Simulation summary

NdThOs₃Si₃ (P4/nmm), along: 0 0 1 by GGA-PBEsol → ideal tensile strength 4.9 GPa, strain at ultimate tensile strength (UTS) 10 %